| Formula | Space group | Functional | Result |
|---|---|---|---|
| BaYGa2 | P4/mmm | r²SCAN | plasma frequency 4.46 eV; rms Fermi velocity 5.98 ×10⁵ m/s; resistivity times mean free path 16.0 ×10⁻¹⁶ Ω m²; lowest plasma frequency 3.17 eV; highest plasma frequency 4.98 eV; resistivity times mean free path along best axis 13.1 ×10⁻¹⁶ Ω m² |
| Y2Pd6Ge | P-3m1 | r²SCAN | plasma frequency 4.28 eV; rms Fermi velocity 5.63 ×10⁵ m/s; resistivity times mean free path 16.8 ×10⁻¹⁶ Ω m²; lowest plasma frequency 3.04 eV; highest plasma frequency 6.04 eV; resistivity times mean free path along best axis 8.67 ×10⁻¹⁶ Ω m² |
| Nb3Mo3SnSi | R3 | r²SCAN | plasma frequency 2.93 eV; rms Fermi velocity 3.77 ×10⁵ m/s; resistivity times mean free path 22.3 ×10⁻¹⁶ Ω m²; lowest plasma frequency 2.92 eV; highest plasma frequency 2.95 eV; resistivity times mean free path along best axis 21.6 ×10⁻¹⁶ Ω m² |
| ScMgRuPt | F-43m | r²SCAN | plasma frequency 6.26 eV; rms Fermi velocity 7.01 ×10⁵ m/s; resistivity times mean free path 9.08 ×10⁻¹⁶ Ω m² |
| La2Ni4InGa | P-3m1 | r²SCAN | plasma frequency 4.39 eV; rms Fermi velocity 4.51 ×10⁵ m/s; resistivity times mean free path 12.4 ×10⁻¹⁶ Ω m²; lowest plasma frequency 3.38 eV; highest plasma frequency 4.81 eV; resistivity times mean free path along best axis 10.7 ×10⁻¹⁶ Ω m² |
| BaCu3In2 | Cmcm | r²SCAN | plasma frequency 3.60 eV; rms Fermi velocity 4.85 ×10⁵ m/s; resistivity times mean free path 20.7 ×10⁻¹⁶ Ω m²; lowest plasma frequency 2.87 eV; highest plasma frequency 4.28 eV; resistivity times mean free path along best axis 15.2 ×10⁻¹⁶ Ω m² |
| Mg2Pd3Au2 | C2/m | r²SCAN | plasma frequency 5.85 eV; rms Fermi velocity 7.78 ×10⁵ m/s; resistivity times mean free path 11.7 ×10⁻¹⁶ Ω m²; lowest plasma frequency 5.34 eV; highest plasma frequency 6.10 eV; resistivity times mean free path along best axis 10.5 ×10⁻¹⁶ Ω m² |
| Sc2NiPt | P4/mmm | r²SCAN | plasma frequency 6.41 eV; rms Fermi velocity 6.53 ×10⁵ m/s; resistivity times mean free path 7.95 ×10⁻¹⁶ Ω m²; lowest plasma frequency 6.26 eV; highest plasma frequency 6.70 eV; resistivity times mean free path along best axis 7.58 ×10⁻¹⁶ Ω m² |